Simulation summary

crystal	symmetry	case	theory	remark	computed opt. band gap [eV]	measured
orthorhombic antimony sulfobromide (SbSBr)	No. 62	at the r2SCAN+rVV10 geometry	G0W0 and the Wannier-Mott model, for the lowest exciton, which may be dark or indirect	estimated for the indirect exciton, with the direct one at 2.72 eV, and with the binding by the Wannier–Mott model	2.55	band gap = 2.22 eV (SbSI type)